Task: estimate the HSE06 result for Li at an interstitial site in monoclinic HfO2 (P21/c) (net spin 1 μB at charge 0 and 0 μB at charge -1) (remark: one charge is never the lowest (negative U)).
Answer: trap level Et − Ev (0/-1) 5.41 eV and trap depth Ec − Et (0/-1) 0.31 eV